{"compound": "MnTeO3 (manganese(II) tellurite)", "space_group": "Pnma", "system": "start: HSE06", "method": "DFT (HSE06)", "Eg (HSE06 starting point for G₀W₀) [eV]": 3.97}